Simulation summary

monoclinic gallium sesquioxide, In–Sn defect pair (In_{Ga}–Sn_{Ga}), charge +1, on the Ga site with 6 O at 1.94 to 2.07 Å, atom: Sn with 6 O at 2.01 to 2.11 Å, part of the defect by PBEsol ΔSCF on r2SCAN geometries (remark: such values missed their lab check, which had only other elements) -> Sn 3d binding energy minus that of tin substituting for gallium in charge state +1 0.01 eV
cubic gallium monoarsenide, Be–Sn defect pair (Be_{Ga}–Sn_{Ga}), charge 0, atom: Sn with 4 As at 2.60 to 2.61 Å, part of the defect by r2SCAN ΔSCF (remark: such values missed their lab check, which had only other elements; one k-point can split like atoms by about 0.3 eV) -> Sn 3d binding energy minus that of tin substituting for gallium in charge state +1 -0.27 eV, initial-state component of the Sn 3d XPS chemical shift, referenced to tin substituting for gallium in the +1 charge state -0.27 eV, core-hole screening contribution to the Sn 3d binding-energy shift with respect to substitutional Sn_Ga with charge +1 0.00 eV